Calculated properties

Within r²SCAN+U, triclinic SnCr₂KO₈ [P1] is found to have a principal component of the electric field gradient at the potassium site of -0.55 ×10²¹ V/m², an asymmetry parameter η of the K EFG tensor of 0.47, a K quadrupolar coupling constant CQ (absolute value) of 0.795 MHz, a position of the highest-frequency peak in the potassium NQR spectrum of 0.412 MHz, a principal component of the electric field gradient at the tin site of 2.67 ×10²¹ V/m² and an asymmetry parameter η of the Sn EFG tensor of 0.67.
Within r²SCAN+rVV10, rhombohedral Np₃MnRb₂S₈ [R3m] is found to have an average volume per atom of 31.3 Å^3/atom.
monoclinic La₆AsP₂Te₃ [C2/m] was studied in r²SCAN+rVV10, where its unscreened Drude plasma frequency ħω_p equals 3.01 eV, its minimum unscreened plasma energy over polarizations equals 2.49 eV, its lowest volume plasmon energy Ep equals 1.43 eV, its extent of the optically clear region above the plasmon energy equals 0.43 eV, its solar absorptivity of the opaque material equals 64 % and its visible light transmission (VLT) through a 10 nm film equals 63 %.
Within r2SCAN, rhombohedral In₃Ba₄ [R3̄m] is found to have an unscreened plasma frequency of 1.51 eV, a root-mean-square Fermi velocity of 2.82 ×10⁵ m/s, a product of electrical resistivity ρ and carrier mean free path λ of 67.0 ×10⁻¹⁶ Ω m², a smallest intraband plasma frequency of 1.31 eV, a Drude plasma energy (maximum over directions) of 1.60 eV and a resistivity–mean free path product along the best axis of 60.3 ×10⁻¹⁶ Ω m².
Within r2SCAN, A15 V₃Ge is found to have an interband imaginary permittivity ε″ at 0.5 eV of 68, an interband imaginary permittivity ε″ at 0.75 eV of 40, an interband imaginary permittivity ε″ at 1 eV of 37, an interband imaginary permittivity ε″ at 1.25 eV of 46, an interband imaginary permittivity ε″ at 1.5 eV of 38 and an interband imaginary permittivity ε″ at 2 eV of 32.
orthorhombic Al₃Pt₄Sc₂ [Cmce] was studied in r2SCAN, where its mean Bader atomic volume of scandium equals 10.9 Å^3, its mean Bader atomic volume of platinum equals 27.4 Å^3 and its mean Bader atomic volume of aluminum equals 5.8 Å^3.
monoclinic C₇H₆AgN₅ [P2₁/c] was studied in r²SCAN+rVV10, where its H 1s orbital occupancy per atom equals 0.6 and its normalized first moment of the occupied H 1s projected density of states about the VBM equals -6.59 eV.
Within HSE06, triclinic bikitaite (LiAlSi₂O₆·H₂O) is found to have a calculated Eg (direct) of 6.86 eV and a calculated fundamental gap including spin–orbit effects of 6.84 eV.
Within r2SCAN, orthorhombic Pd₆HfGe [Cmmm] is found to have an average volume per atom of 15.4 Å^3/atom.
Within r²SCAN+U shifted to the HSE06 gap, rhombohedral VCs₃F₆ [R3̄m] is found to have a refractive index in the long-wavelength limit of 1.49, a high-frequency dielectric constant of 2.22, a n(589 nm) of 1.50, a birefringence in the long-wavelength limit of 0.005, a birefringence Δn at 589 nm of 0.005 and an Abbe value of 79.
Within r²SCAN+rVV10, monoclinic vanadium diselenide [C2/m] is found to have a mean Bader atomic volume of vanadium of 9.7 Å^3 and a mean Bader atomic volume of selenium of 26.7 Å^3.
tetragonal NpNa₃F₈ [I4/mmm] was studied in r²SCAN+U, where its magnetic moment per atom equals 0.17 μB/atom.
Within r2SCAN, cubic InPdAu₂ [F4̄3m] is found to have an average volume per atom of 17.5 Å^3/atom.
Tl3PaI2Cl6 [C2/m] was studied in r²SCAN+rVV10, where its distance to the convex hull equals 57 meV/atom, its E_coh equals 3.55 eV atom⁻¹, its ρ equals 5.07 g cm⁻³ and its SOC-corrected formation energy equals -1.453 eV atom⁻¹.
Within r2SCAN, Sc2HfZn6 [P6/mmm] is found to have an atomization energy per atom with SOC of 2.90 eV atom⁻¹.
KMgCrF6 [P-31c] was studied in r²SCAN+U, where its electron density-of-states effective mass equals 22 mₑ, its effective density of states for electrons at T = 300 K equals 2.5e+21 cm^-3, its CB1–CB2 separation within the CBM spin channel equals 0.00 eV, its energy offset to the CBM of the other spin channel equals 0.86 eV, its density-of-states mass md* for holes equals 27 mₑ and its valence band effective density of states Nv at 300 K equals 3.5e+21 cm^-3.